First-principles data

[r²SCAN] CaPdMnGe2 (I-4m2): density of states within about 0.2 eV of the Fermi level = 0.414 states/eV per atom, spin polarisation near the Fermi level = 19.79 %, largest spin moment on one atom = 3.829 μB
[LDA] ScAgGe (P6̄2m), (101̄0)-oriented surface, 7.9 Å thin film (remark: doubtful: it includes the strain energy of another functional's geometry): surface energy = 1.55 J/m2